Calculated properties

[ωB97X-D3(BJ)] gas-phase abstraction Ni(Me-amd)2 + CH3 → Ni(CH3NC(CH2)NCH3)(Me-amd) + CH4, Me-amd: N,N'-dimethylacetamidinate: net atomic charge of Ni in the first product by Hirshfeld partitioning = 0.21 e, interatomic distance R(C-H) of the newly created bond in the second product = 1.10 Å, C-H Mayer BO (bond formed, product 2) = 1.00, Hirshfeld charge at the C center of the second product = -0.17 e